DFT results

At the DFT (PBE) level, Ba₂SbH in R3̄m shows a density of 4.69 g/cm³ and a cohesive energy of 2.90 eV/atom.

According to DFT (r2SCAN), double perovskite CaBa₂TeO₆ has a density of 6.01 g/cm³, an energy above competing phases of -93 meV/atom and a cohesive energy of 5.18 eV/atom. Measurements on it find a density of 6.04 g/cm³ (perovskite-type, X-ray density).

According to DFT (PBE), insizwaite (Bi₂Pt) has a density of 12.78 g/cm³, an energy above competing phases of 9 meV/atom, a cohesive energy of 3.77 eV/atom and a states at Fermi level of 0.33 per eV per atom. Measurements on Bi2Pt (Pa-3) find a density of 13.526 g/cm³ (pyrite, 298 K).

According to r2SCAN+U, ZnMoF₆ (zinc molybdenum fluoride) in R3̄ has a density of 4.35 g/cm³ and an energy above competing phases of -25 meV/atom.

At the DFT (r2SCAN) level, K2Se3 in P21212 shows a density of 3.40 g/cm³, an energy above competing phases of 41 meV/atom and a cohesive energy of 2.77 eV/atom. When K2Se3 (Cmc21) is measured, the density is 3.31 g/cm³ (directly measured, not X-ray density).

According to r2SCAN+U, NiCo₂TiO₅ (nickel cobalt titanium oxide) in P1 has a density of 5.43 g/cm³ and an energy above competing phases of 106 meV/atom.

At the DFT (PBE) level, LiNiSi₂ (lithium nickel silicide) in Fm3̄m shows a density of 4.13 g/cm³, an energy above competing phases of 194 meV/atom, a cohesive energy of 4.03 eV/atom and a states at Fermi level of 0.40 per eV per atom.

According to DFT (r2SCAN), BaCuNiO₃ (barium copper nickel oxide) in P1̄ has a density of 5.77 g/cm³, a cohesive energy of 4.74 eV/atom and a states at Fermi level of 0.228 per eV per atom.

At the rev-vdW-DF2 level, GeHF₃ in R3m shows a density of 2.85 g/cm³ and an energy above competing phases of 99 meV/atom.

At the DFT (r2SCAN) level, LaRu₃As₂ (lanthanum ruthenium arsenide) in P6/mmm shows a density of 9.37 g/cm³, an energy above competing phases of 158 meV/atom, a cohesive energy of 5.33 eV/atom and a states at Fermi level of 0.56 per eV per atom.

According to DFT (PBE), Zr₃N₄ (zirconium nitride) in P6₃/m has a density of 4.53 g/cm³, an energy above competing phases of 121 meV/atom and a cohesive energy of 7.09 eV/atom. When Zr3N4 (cubic (c-Zr3N4), I-43d) is measured, the density is 7.15 g/cm³.

According to DFT (r2SCAN), MoNbLaKO₆ in P2₁ has a density of 5.95 g/cm³, an energy above competing phases of 63 meV/atom, a cohesive energy of 6.18 eV/atom and a states at Fermi level of 0.13 per eV per atom.